We ran ωB97M-V/SMD//B3LYP-D4 on the second reaction intermediate for cleavage of the Si–N bond in Si(NH2)2F-NHSiH3 (silicon nitride cluster model) by HF2⁻ in aqueous solution (2 further explicit waters, etchant at 1 mol/L, associative path; at this point: adduct) and found that its WBI of the Si–N bond to the leaving group is 0.77, its IAO atomic charge at the Si centre is 1.85 e and its IAO charge q(N) of the leaving atom is -1.20 e. We ran GGA-PBEsol on the band of the Si-N stretch of NH2 bonded to Si (mixed with the motion of the slab's own bonds; 3 modes per cell) at the reacting site before the step N-H* + Hf(NMe2)4 → N-Hf(NMe2)3* + HNMe2 on (0001)-oriented β-Si3N4 with 6.0 NH2 and 6.0 NH surface species per nm² (cell area 1.5 nm²) (remark: not checked against measurements) and found that its IIR per cell (E ⊥ surface) is 45 km/mol. When H2O adsorbed on a full inhibitor layer of butylphosphonic acid (bound by BuPO3H2 → PC4H10O3* + ½ H2; 5.7 per nm²) on bare Ru(0001) (1.57 nm² cell, gas at 10 Pa) is calculated with transition-state theory on r²SCAN+rVV10 (remark: this method missed its lab check on layers' densities and losses; includes a rearrangement of the surface), the common logarithm of the fraction of sites occupied by the intact molecule at equilibrium at 250 °C, disregarding reactions is -7.7. We ran harmonic transition-state theory on r²SCAN+rVV10//rev-vdW-DF2 on ring-opening reaction of cyclo[C(CH3)(O)CHCHCHCH]* to adsorbed CH3C(O)CHCHCHCH over Rh(111) (remark: the same calculation in rev-vdW-DF2 missed its lab check on barriers; the slab's lower magnetic state isn't used) and found that its log₁₀ of the forward rate constant kf (s⁻¹) at 200 °C is 6.4, its log₁₀ of the forward rate constant kf (s⁻¹) at 300 °C is 7.7, its log₁₀ of the forward rate constant kf (s⁻¹) at 400 °C is 8.5 and its lg(k_rev/s⁻¹) at 300 °C is 2.1. When the aqueous conversion of [Ni(NO3)(H2O)5]⁺ (octahedral, triplet, ligand bound by 1 O) to [Ni(NO3)(H2O)4]⁺ (octahedral, triplet, ligand bound by 2 O) (balanced by liquid water; ligand, in any protonation state: nitrate) is calculated with ωB97M-V/SMD//B3LYP-D4 with no outer waters (remark: not checked against measurements), the standard-state Gibbs free energy change (25 °C) is 11.1 kJ/mol. When [Co(NH3)(OH)(H2O)4]2+ in water (octahedral coordination, spin singlet) is calculated with B3LYP-D4/C-PCM with no outer waters, the highest harmonic vibrational frequency is 3792 cm⁻¹. We ran HSE06 on r²SCAN geometries on an H atom (neighbours In at 1.85 Å (which has 4 O), Zn at 1.87 Å (4 O), In at 2.34 Å (3 O); nearest O at 2.42 and 2.47 Å) at an O vacancy holding one H (charge -1; as H on metal; the missing O was bonded to 3 In and 1 Zn; nearest metals In at 1.7 Å, In at 2.0 Å, In at 2.3 Å, In at 3.5 Å and In at 3.9 Å) in amorphous multicomponent oxide with In, Ga and Zn cations in a mole ratio of 10:1:1 (remark: such values missed their lab check, which had only other elements; a learned potential made the glass; it may ionize in a larger cell; metals trap two of the electrons, and in HSE06 such forms are almost never as stable as charge +1) and found that its nuclear quadrupole coupling constant C_Q of ²H is -0.038 MHz and its electric field gradient asymmetry parameter is 0.81. When an O atom (bonded to 1 In, 1 Ga and 2 Zn; 2.79 Å from the defect) at interstitial H (charge -1; as H on metal; nearest metals Zn at 1.5 Å, Zn at 1.9 Å, Zn at 2.3 Å, In at 2.7 Å and Zn at 3.3 Å) in amorphous multicomponent oxide with In, Ga and Zn cations in a mole ratio of 2:1:2 is calculated with HSE06 on r²SCAN geometries (remark: such values missed their lab check; a learned potential made the glass; usually not the lowest form at this charge; includes a lasting rearrangement of the glass), the oxygen-17 quadrupolar coupling C_Q is -2.97 MHz. We ran r²SCAN-D4//ωB97X-D3(BJ) on the gas-phase dissociation Zr(NMe2)(OH) → Zr(OH) + NMe2 (remark: not checked against measurements; a ground state's spin is unsure) and found that its dissociation energy at 0 K is 3.73 eV. When CoSi2 (space group Fm-3m) (fluorite-type structure, in tension along [100], other stresses relaxed) is calculated with GGA-PBEsol (remark: past the first instability in r2SCAN), the σ_true (tension, ε = 45%) is 39.8 GPa, the σ_true (tension, ε = 47.5%) is 40.4 GPa, the σ_true (tension, ε = 50%) is 40.8 GPa, the σ_true (tension, ε = 52.5%) is 41.1 GPa, the σ_true (tension, ε = 55%) is 41.2 GPa and the σ_true (tension, ε = 57.5%) is 41.2 GPa. We ran HSE on wurtzite GaN with Zn on 16.7% of the cation sites and Sn on 16.7% of the cation sites (stress-free, one quasi-random Ga32Zn8Sn8N48 cell) (remark: this method missed its lab check) and found that its calculated band gap Eg (counting any defect levels) is 1.62 eV. We ran r²SCAN+rVV10 on HfI4 adsorbed on bare NiSi(010), in the setting Pnma, whose b is the shortest axis (coverage 0.89 per nm², intact) (remark: not checked against measurements; partly dissociated, with a bond stretched by over 18%; the thin slab distorts; the surface is metastable, as it has a lower form; at best metastable, as a reacted form is lower in r2SCAN+rVV10) and found that its adsorbate binding energy Eb (more negative = stronger binding) is -2.99 eV.